Calculated properties

When GaInO8Sb2 [#2] is calculated with DFT-PBEsol (remark: doubtful), the static εr is 13.7. When Bi3La3Lu2Sb3Y [#8] is calculated with hybrid DFT (HSE06), the formation energy per atom is -1.28 eV atom⁻¹. When CdPbSe2Te2Zn2 [#8] is calculated with HISS, the me* is 0.46 m0. We ran DFT (r2SCAN) on Ge5Pb2Sn [#160] (remark: without LO-TO splitting) and found that its maximum zone-center phonon frequency (no LO-TO splitting) is 284 1/cm. We ran hybrid DFT (HSE06) on Co3PtSc2 [#166] and found that its calculated electronic band gap is 0.00 eV. We ran DFT (LDA) on Se2Te2VW [#156] and found that its DOS within ~0.2 eV of EF is 0.443 states/eV per atom, its spin polarization ratio near the Fermi energy is -10.48 % and its largest atomic spin magnetic moment is 0.540 Bohr magnetons. We ran CHGNet 0.3.0 (machine-learned potential) on hexagonal cadmium telluride (uniaxially strained by +1% along [0001], zero transverse strain) and found that its lowest optical-branch frequency at the BZ center (negative for an imaginary mode) is 18.05 1/cm. We ran WC on chromium ditelluride (CrTe2) [#205] and found that its DOS within ~0.4 eV of EF is 0.699 states/eV per atom, its spin polarization ratio near the Fermi energy is 5.01 % and its largest atomic spin magnetic moment is 2.897 Bohr magnetons. We ran hybrid DFT (HSE06) on MgO5Zn4 [#87] and found that its formation energy per atom is -1.69 eV atom⁻¹. We ran DFT-PBEsol on KLuO2 [#160] and found that its Hill-averaged shear modulus GH is 42.42 GPa, its E_Hill is 109.8 GPa, its elastic modulus C11 is 210.0 GPa, its elastic modulus C12 is 57.11 GPa and its elastic modulus C13 is 25.90 GPa. When BiMg2SbSr [#156] is calculated with DFT (r2SCAN), the incompressibility is 39 GPa. When ZrSeTe [C2/m] is calculated with hybrid DFT (HSE06) (remark: doubtful), the calculated Eg (direct) is 0.446 eV. When AuNbRh [#107] is calculated with DFT-PBEsol, the DOS within ~0.2 eV of EF is 0.651 states/eV per atom, the ⟨vF⟩ is 3.423 10⁵ m/s, the orientationally averaged unscreened plasma frequency is 4.052 eV, the ωp (basal plane) is 4.203 eV, the c-axis Drude plasma frequency is 3.732 eV and the product of resistivity and electron mean free path, averaged over directions is 12.96 10⁻¹⁶ Ω m². When V4WZr [#216] is calculated with SevenNet-l3i5 (machine-learned potential) (remark: without LO-TO splitting), the maximum zone-center phonon frequency (no LO-TO splitting) is 278 1/cm. We ran hybrid DFT (HSE06) on Cs3Bi2Br9 [P-3m1] (+3% biaxial strain in the (0001) plane, other dimensions held) and found that its calculated Eg (direct) is 3.380 eV, its strain energy per atom is 4.137 meV per atom and its mean in-plane stress (negative in compression) is 0.484 GPa. In the lab, unstrained Cs3Bi2Br9 (P-3m1) shows a band gap of 2.5 eV. We ran DFT (r2SCAN) on BeMgS4Zn2 [#156] and found that its average volume per atom is 19.1 Å^3/atom.